Simulation summary

Q: What does r²SCAN+rVV10 give for WF6 adsorbed on GaN(0001), with three Cl for every four top Ga atoms (coverage 0.95 per nm², intact) (remark: the slab has an unscreened polarization field)?
A: The shortest nonbonded distance from adsorbate W to surface Cl is 4.11 Å and the largest change in W-F bond length on adsorption is 0.003 Å.